First-principles data

monoclinic barium orthosilicate (P21/m, No. 11) by HSE06+BSE => n_BSE(589 nm) 1.857; vs experiment: Ba2SiO4 (Pnma): refractive index 1.83 (at 589 nm, greatest principal value)
Mg2SnO4 (Pbam) by HSE06+BSE => n_BSE(589 nm) 1.867
tetragonal ordered Zr0.5Hf0.5O2 (I41/a, No. 88) by HSE06+BSE => n_BSE(589 nm) 2.295